According to GGA-PBEsol, tetragonal lithium aluminum oxide (LiAlO2) (P41212, tetragonal) (under biaxial strain of -1.6% in the (001) plane) has a strain normal to the (001) plane of 1.420 %.
According to GGA-PBEsol, InLiO (P4/mmm) (+1.5% biaxial strain in the (001) plane) has a strain normal to the (001) plane of -0.300 %.